Task: estimate the DFT-r2SCAN result for monoclinic AgO₅PSn in C2/c, no. 15.
Answer: electric field gradient Vzz at Ag -11.0 ×10²¹ V/m², (Vxx − Vyy)/Vzz at the Ag site 0.70, electric field gradient Vzz at Sn -23.6 ×10²¹ V/m², (Vxx − Vyy)/Vzz at the Sn site 0.42, electric field gradient Vzz at P 0.66 ×10²¹ V/m² and (Vxx − Vyy)/Vzz at the P site 0.89